DFT results

compound  symmetry  case  functional  result
Pt2Bi3Te  P-3  P substituting for Te, 1 in 6  HSE  substitution energy 0.75 eV
Ba3MgO  Pm-3m  S substituting for O, 1 in 8  TM  DOS near EF (about ±0.4 eV) 0.998 states/eV per atom
(11-20)-oriented rhombohedral NiCuAl2 surface  #160  6.8 Å thick  HSE  WF 4.16 eV
(100)-oriented tetragonal ZrTi2In5 surface  #139  4.3 Å thick  PET-OMat-S (machine-learned potential)  γ_surf 1.03 J m⁻²
orthorhombic HfVO4  #26  -  LDA  DOS near EF (about ±0.4 eV) 0.280 states/eV per atom; spin polarization near the Fermi level 62.51 %; maximum spin magnetic moment on a single atom 0.950 μB
MgAuSb  -  (110) thin film, thickness ≈ 11 Å, indices referred to the ordered cell  GGA-PBEsol  lattice parameter a 4.564 Å; cell length b 6.455 Å; average distance from each atom to its closest neighbor 2.737 Å; geometric thickness (center to center of the outermost atoms) 9.479 Å
CaMnCl6  C2  sheet, 1 layer  rVV10  ionization energy 7.89 eV
La4Ti3O12  R-3  Sc substituting for Ti (site 2 of 2), 1 in 6  GGA-PBEsol  substitution energy 2.01 eV